Calculated properties

formula & case & method & remark & impurity segregation energy at the most favourable site with respect to a substitutional lattice site in bulk MoSi$_2$ (negative = exothermic) [eV] \\
\hline
Cl_Mo substitutional defect at the (114) symmetric [1$\bar{1}$0]-tilt grain boundary in C11b MoSi$_2$ & area per solute atom of 0.81 nm² & r2SCAN & not checked against measurements; the solute relaxes over 1 Å off that site & -2.34 \\